First-principles data

Task: estimate the DFT (PBEsol) result for cubic ordered Mg0.75Zn0.25O in Pm-3m, cubic.
Answer: Γ-point frequency of the computational cell's topmost phonon branch 516.6 cm-1 and mixing energy relative to ZnO and MgO in the Fm-3m structure -6.066 meV per atom

Task: estimate the MACE-MPA-0 (machine-learned potential) result for monoclinic ZrHfSr2S4O2 in C2/m, monoclinic.
Answer: Γ-point frequency of the computational cell's topmost phonon branch 595.2 cm-1